## cassiterite (SnO2), Au replacing Sn (AuSn), charge -1, spin 1, about D2h symmetry, nucleus: O with 3 Sn at 2.04 to 2.08 Å, 4.7 Å from the atom with the most spin, mean of 2 alike
HSE06 hybrid DFT results
remark: the ground state is unsure
p contribution to the site's PAW-sphere spin magnetisation: 0.010 electrons

## zinc-blende GaAs, B–O complex (BGa–OAs), charge -1, Cs symmetry, local vibrational mode: the 2nd highest of 4
HSE06 at r2SCAN's lattice results
harmonic vibrational frequency (64-site supercell, single k-point): 574 cm-1

## the reaction SiH4* → SiH3* + H* on Mo(110) precovered with 2.7 N(CH3)2 per nm², 1.12 nm² cell
rev-vdW-DF2 results
remark: this method missed its lab check on clean surfaces' barriers; an adsorbed state may be short-lived; it may split as it lands
reaction barrier measured from the adsorbed reactant: 0.02 eV

## (2×1)-reconstructed Si(100) surface with each dimer atom capped by a single H, band of the bend of CH bonded to two C (mixed with the C-C stretch of CH bonded to two C; the 4th highest in wavenumber of 9 such; one mode per cell) at the reacting site after the step Si-H* + SiPh(OMe)3 → Si-SiPh(OMe)2* + MeOH, cell area 1.2 nm²
r2SCAN+rVV10 results
remark: the product may have lower forms
band composition (share of the assigned motion): 51 %

## wurtzite AlN, Be–Mg complex (BeAl–MgAl), charge -1, spin 1/2, about Cs symmetry, nucleus: Mg with 4 N at 1.98 to 2.20 Å, part of the defect, 2.2 Å from the atom with the most spin
DD-PBE0 on HSE06 geometries results
²⁵Mg NQCC: 19.2 MHz
net unpaired spin inside the atomic Voronoi polyhedron: 0.034 electrons

## amorphous In-Ga-Zn oxide (In:Ga:Zn = 3:1:1), Zn atom (with a share of the trapped electrons; neighbours O at 1.94, 2.10 and 2.41 Å; nearest metal Ga at 2.43 Å; 2.78 Å from the defect) at interstitial H (charge -1; as a hydroxyl; nearest metals In at 2.6 Å, Zn at 2.8 Å, In at 2.8 Å, In at 2.9 Å and In at 3.0 Å)
HSE06 ΔSCF on r2SCAN geometries results
remark: not checked against measurements; a learned potential made the glass; it may ionize in a larger cell; metals trap two of the electrons, and in HSE06 such forms are almost never as stable as charge +1; includes a lasting rearrangement of the glass; without the cell's charged background, about 0.2 eV higher per unit of positive charge
ΔEB(Zn 2p) with respect to the pristine-film Zn average: -0.04 eV

## (101)-oriented alpha-cristobalite SiO2 with 4.9 Q3 Si-OH surface sites per nm², band of the bend of OH bonded to Si (the higher in wavenumber of 2 such; one mode per cell) at the reacting site after the step O-H* + Hf(OiPr)4 → O-Hf(OiPr)3* + iPrOH, cell area 1.6 nm²
r2SCAN+rVV10 results
remark: not checked against measurements; the product may have lower forms
IIR per cell (E ⊥ surface): 17 km/mol

## SiO2/Si0.75Ge0.25(001) strained to Si, Si atom (bonded to 4 O at 1.61 to 1.63 Å; 5.2 Å from the defect's centre; 1.4 Å into the amorphous SiO2 from the interface) at interstitial H (charge 0; spin moment 1 μB; 0.9 Å into the amorphous SiO2 from the interface) in a stack
PBEsol ΔSCF on HSE06 geometries results
remark: atoms' shifts narrowly missed their lab check; one small model of the interface; the alloy is an ordered stand-in; the mean of any spin-split line; the frozen core made Si's shifts 12% too large in test molecules; includes this model's interface dipole
Si 2p CLS vs. the mean BE in the defect-free Si0.75Ge0.25 interior: 3.40 eV